Simulation summary

1. bare CoSi2(111), ending in a Si-Co-Si trilayer, surface Co atom (bonded to 7 Si, and to Zr of the adsorbate; 0.4 Å below the adsorbate-free surface's top heavy atom) beside intact adsorbed ZrCl4, coverage 0.91 per nm²: RPBE ΔSCF on r²SCAN+rVV10 geometries (remark: its lab check passed, but had no case like this; at best metastable, as a reacted form is lower) ΔBE(Co 2p3/2) vs. the substrate peak 0.14 eV
2. Co(0001) (clean surface), surface Co atom (bonded to 9 Co, and to O of the adsorbate; 0.1 Å above the adsorbate-free surface's top heavy atom; one of 9 alike) beside reacted O3 (split into 3 × O (on Co)), adsorption density 1.19 nm⁻²: r²SCAN ΔSCF on r²SCAN+rVV10 geometries (remark: other products may be lower; about the mean of a spin-split line) ΔBE(Co 2p3/2) vs. the substrate peak 0.07 eV, initial-state Co 2p3/2 chemical shift referenced to the substrate signal 0.05 eV, final-state (screening) contribution to the Co 2p3/2 binding energy shift from the substrate line 0.02 eV
3. F-terminated amorphous Al2O3 (7.2 F nm⁻²), Co atom (bonded to 7 C) of intact adsorbed CoCp(CO)2, adsorption density 0.90 nm⁻²: HSE06 ΔSCF on r²SCAN+rVV10 geometries (remark: not checked against measurements; one small patch, and a learned potential made the glass; the surface is metastable, as it has a lower form; a bond of the surface opens; less sure for a transition metal in a compound) core-level Co 2p3/2 binding-energy shift (relative to Co bonded to 7 C in gaseous CoCp(CO)2) 0.83 eV
4. Mo(110) (clean surface), Co atom (in C6H5CoO; bonded to 6 C, and to 2 Mo of the surface) of the adsorbed product of the step CoCp(CO)2 → Co(C5H5)(CO)* + CO*, adsorption density 0.89 nm⁻²: PBEsol ΔSCF on r²SCAN+rVV10 geometries (remark: not checked against measurements; the product may have lower forms; less sure for a transition metal in a compound) core-level Co 2p3/2 binding-energy shift (relative to Co bonded to 7 C in gaseous CoCp(CO)2, after adding the adsorbate-free surface's work function) -2.80 eV